First-principles data

Compound; Space group; Theory; p-type Fermi-level pinning energy above the valence-band maximum [eV]; Depth of the n-type pinning level below the bottom of the conduction band [eV]
Be2ZnP6; P-1; the study of doping limits (r2SCAN, against HSE06's band edges); -0.50; -0.65